Simulation summary

Task: estimate the PBE+D3(BJ) result for a free-standing 2D crystal of SnPtSSe3 (Pm) (N = 4 layers) (remark: doubtful).
Answer: EA 4.52 eV

Q: What does HSE06@PBE give for a (11-20)-oriented HgMgTe2 surface (R3m) (4.6 Å thick layer)?
A: The EA is 3.26 eV.